DFT (PBEsol) gives the (11-20) surface of WTi2SiC4 (space group P3m1) (8.1 Å film) (remark: doubtful: the cell isn't fully relaxed) a D(E) averaged from about 0.2 eV below to about 0.2 eV above EF of 0.409 states/eV per atom.